When tetragonal Ag3Cs4CuPo4 (I-42m) is calculated with DFT (PBEsol), the average volume per atom is 35.6 A^3/atom.
When orthorhombic AgAlAuY (Imm2) is calculated with HISS, the average volume per atom is 19.6 A^3/atom.